* CuSnSbTe (space group R3m): LAK (remark: doubtful: it includes the strain energy of another functional's geometry) E_f -0.11 eV atom⁻¹
* GeSnO4 (space group P2/c, no. 13): HSE calculated smallest direct gap 3.481 eV
* Mg3HgSe4 (space group R-3m): GGA-PBEsol (remark: without LO-TO splitting) highest-frequency Γ mode without LO–TO splitting 311 cm-1
* Au2SnGeBr6 (space group R-3, no. 148): LDA average electron effective mass 0.22 m₀